Sc4La2As2S [Cm], (001) biaxial strain, ε = -1.6%; r2SCAN; strain-induced change in total energy 4.290 meV/atom; mean in-plane normal stress in the tension-positive convention -1.753 GPa
Ni2Mg2Si3 [C2/m], -2% uniaxial strain parallel to [100]; PET-OMAD-S (machine-learned potential); strain-induced change in total energy 3.059 meV/atom; stress along the uniaxial loading direction (positive for tension) -3.574 GPa
Ga2Sc3Na3N6 [P-6], (0001) biaxial strain, ε = +0.8%; PBEsol; strain-induced change in total energy 0.785 meV/atom; mean in-plane normal stress in the tension-positive convention 1.314 GPa
WMn3O6 [R-3], -1% uniaxial strain parallel to [11-20]; PET-OMat-S (machine-learned potential) (remark: not the ground state); strain-induced change in total energy 0.471 meV/atom; stress along the uniaxial loading direction (positive for tension) -1.208 GPa
SnPbSe2 [Amm2], uniaxial strain ∥ [010]: +2%, transverse dimensions constant; rev-vdW-DF2; strain-induced change in total energy 2.514 meV/atom; stress along the uniaxial loading direction (positive for tension) 1.564 GPa
Al7PSb6 [I-4m2], +1% uniaxial strain parallel to [100]; N12; strain-induced change in total energy 0.725 meV/atom; stress along the uniaxial loading direction (positive for tension) 0.871 GPa
layered perovskite Ti2Ca3O7, ε_biax = +1.5% in the (001) plane, all other strains zero; r2SCAN; strain-induced change in total energy 5.798 meV/atom; mean in-plane normal stress in the tension-positive convention 5.382 GPa
CuAu-ordered CuInS2 [P-4m2], +1% uniaxial strain along [110], other dimensions held; rMS-RPBEl; strain-induced change in total energy 0.189 meV/atom; stress along the uniaxial loading direction (positive for tension) 0.922 GPa